| compound | symmetry | system | theory | remark | ω_max(Γ) [cm^-1] |
|---|---|---|---|---|---|
| Al₇Pt | P2/m | - | MACE-MPA-0 (machine-learned potential) | without LO-TO splitting | 297 |
| CuInNi₂ | P4/mmm | - | PET-OMAD-S (machine-learned potential) | without LO-TO splitting | 253 |
| AuGaZr | F4̄3m | - | DFT-LDA | without LO-TO splitting | 204 |
| Na₇NbO₆ | R3 | - | r²SCAN | without LO-TO splitting | 658 |
| Ge₂Rh₃Sc₃Si | P6̄2m | - | GGA-PBEsol | without LO-TO splitting | 374 |
| ClHSZr | R3m | - | PET-OMat-S+D3(BJ) (machine-learned potential) | without LO-TO splitting | 1354 |
| Y4PSb3 | Cmmm | on the lattice of Sc4PSb3 | PET-OMat-S (machine-learned potential) | without LO-TO splitting | 289 |
| Au₂CoCuSn₂ | Immm | - | PET-OMat-S (machine-learned potential) | not the ground state; without LO-TO splitting | 184 |
| Cu3SbSe4 | I-42m | - | PET-OMAD-S (machine-learned potential) | without LO-TO splitting | 204 |
| AlIn₆P₇ | I4̄m2 | - | r²SCAN | without LO-TO splitting | 414 |
| Ag₄Te₄Ti | I4̄2m | - | HSE | without LO-TO splitting | 252 |
| As₃BGa₃N | Pmm2 | - | PET-OMat-S (machine-learned potential) | without LO-TO splitting | 597 |
| CGe₂PbSi₂ | P3m1 | +3% biaxial strain in the (11-20) plane | PET-OMat-S (machine-learned potential) | without LO-TO splitting | 659 |
| InN₄Sc₂Y | C2/m | - | PET-OMat-S (machine-learned potential) | without LO-TO splitting | 574 |
| CaGaMgZn₂ | I4̄m2 | - | HSE | without LO-TO splitting | 238 |
| AuInSn | P63mc | - | PET-OMAD-S (machine-learned potential) | without LO-TO splitting | 130 |
| Ag₂MgSe₄Si | I4̄2m | - | BEEF-vdW | without LO-TO splitting | 392 |
| tetragonal Fe2B | I4/mcm | - | HISS | without LO-TO splitting | 567 |
| SSe₂TeTi₂ | P3m1 | - | rVV10 | without LO-TO splitting | 321 |
| In4GeS3 | I4/mmm | +1% uniaxial strain along [100] | GGA-PBEsol | without LO-TO splitting | 213 |
| YGaCO | R-3m | -3% uniaxial strain along [1-100] | GGA-PBEsol | without LO-TO splitting | 650 |
| La3YSe6 | P3m1 | - | GGA-PBEsol | without LO-TO splitting | 198 |
| Br₆K₂Mo | R3̄ | - | rVV10 | without LO-TO splitting | 225 |
| L12 CoNi₃ | - | - | SOGGA | without LO-TO splitting | 297 |